First-principles data

r2SCAN+rVV10 predicts that C4H4Li2O6 in C2221 has a phonon contribution to the Helmholtz free energy (T = 1000 K) of -7 meV atom⁻¹.